First-principles data

Compound & System & Theory & Remark & Mean effective co-ordination number of cerium & ⟨d_bond⟩ of Ce [Å] & Average Bader charge on the cerium atoms [e] & Average change in bond vectors far from the dopants [Å] \\
\hline
a free-standing (100) film of 6 cation layers cut from polar orthorhombic (Pca21) Hf0.5Zr0.5O2 & polar axis c, Hf and Zr in alternate planes, 1×2 cell, bare, doped with 1 Ce for Hf per 51 Å² cell, dopants in the second cation layer at the face with the lower vacuum level before doping & r2SCAN+rVV10 & not checked against measurements & 6.7 & 2.265 & 2.39 & 0.01 \\
free-standing slab model of the anatase (I41/amd) TiO2 (101) surface containing 6 cation layers & 2×1 cell with bare faces: 1 Ce substituted for Ti, 39 Å² cell, dopant layer = outermost cation layer & r2SCAN+rVV10 & not checked against measurements & 4.8 & 2.150 & 2.35 & 0.01 \\